Simulation summary

| compound | symmetry | system | functional | result |
|---|---|---|---|---|
| η-AuSn4 | Ccce | (010) surface, 11.8 Å film | DFT-PBEsol | work function Φ 4.08 eV |
| Ga$_{2}$PAs | - | (100) thin film, about 8 Å thick ({11-20} on the underlying hexagonal axes) | HSE06@PBE | E$_{vac}$ − E$_{VBM}$ 5.73 eV |
| CaH2 | Fm-3m | (110) surface, 17.1 Å film | DFT (r2SCAN) | E$_{vac}$ − E$_{VBM}$ 2.95 eV |
| FeCoB | Fmmm | - | DFT-PBEsol | a 4.137 Å; cell length b 6.952 Å; unit-cell edge length c 7.131 Å; D$_{calc}$ 8.134 g/cm³; mean nearest-neighbor separation 2.108 Å; shortest nearest-neighbor distance 2.068 Å |